Simulation summary

According to r2SCAN, sodium selenate (space group Cmcm, No. 63) (+0.75% uniaxial strain along [010]) has a mean electron mass of 0.56 electron masses.